DFT results

DFT (r2SCAN) gives Pt₂PbSn [P-6m2] a theoretical energy band gap of 0.00 eV.
DFT (r2SCAN) predicts that AlGe₂AsO₈ [Cmmm] has a theoretical energy band gap of 2.37 eV.
r2SCANh predicts that Ca₂₃ZnSb₈(BO₃)₈ [P3] has a theoretical energy band gap of 1.69 eV.
r2SCAN+rVV10 gives Cs₄Cu₃AuSi₄S₁₂ [C2] a theoretical energy band gap of 2.17 eV.
hybrid DFT (HSE06) predicts that ordered Ge₀.₁₂₅Si₀.₈₇₅ [P-43m] has a theoretical energy band gap of 0.94 eV.
hybrid DFT (HSE06) predicts that ordered Hg₀.₅Zn₀.₅Te₀.₂₅Se₀.₇₅ [C2] has a theoretical energy band gap of 0.93 eV.
hybrid DFT (HSE06) predicts that aeschynite-type YCrWO₆ has a theoretical energy band gap of 3.55 eV.
r2SCANh predicts that Y₂S₃ [Fddd] has a theoretical energy band gap of 2.77 eV. In experiments on Y2S3 (monoclinic, P21/m), the band gap is 2.58 eV.
DFT (r2SCAN) predicts that YZrAs₂ [R-3m] has a theoretical energy band gap of 0.00 eV.
hybrid DFT (HSE06) predicts that BN2S2OF7 [P21/m] has a theoretical energy band gap of 7.52 eV.
hybrid DFT (HSE06) gives Na8Au2Te5Cl30 [P-1] a theoretical energy band gap of 3.37 eV.
DFT (r2SCAN) gives Zr₈AgAl₂Bi₄N₄ [Pm] a theoretical energy band gap of 0.00 eV.
HSE06+D3 predicts that BAs [R3m] has a theoretical energy band gap of 1.87 eV. Experimentally, BAs (zincblende, F-43m) has a band gap of 1.82 eV.
DFT (r2SCAN) predicts that TiAl8C7 [R-3m] has a theoretical energy band gap of 0.00 eV.
hybrid DFT (HSE06) gives HfMoCo₂Si₂ [P2₁/m] a theoretical energy band gap of 0.00 eV.
hybrid DFT (HSE06) gives KSr₂Si₃ON₅ [P2₁/c] a theoretical energy band gap of 3.76 eV.
DD-r2SCANH with spin-orbit coupling gives CdS [P6₃/mmc] a theoretical energy band gap of 1.38 eV. As measured, CdS (phase not stated) has a band gap of 2.47 eV (hexagonal, 6mm symmetry).
hybrid DFT (HSE06) predicts that Ge₇Se₁₂Cl₄ [P-4] has a theoretical energy band gap of 2.73 eV.
r2SCANh gives PtS [P4₂/mmc] a theoretical energy band gap of 1.54 eV. In the lab, it shows a band gap of 0.64 eV (thermal gap).
hybrid DFT (HSE06) gives Au₃NbTe₄ [P-43m] a theoretical energy band gap of 1.57 eV.
HSEsol predicts that CuMg7Hg23BS32 [Cm] has a theoretical energy band gap of 0.98 eV.
DFT (r2SCAN) gives NiPd₂Te₂ [Ibam] a theoretical energy band gap of 0.00 eV.
hybrid DFT (HSE06) gives KBa₅SiAsO₂ [Pmc2₁] a theoretical energy band gap of 0.58 eV.
r2SCAN+rVV10 predicts that BaPdGa₆ [P4/mmm] has a theoretical energy band gap of 0.00 eV.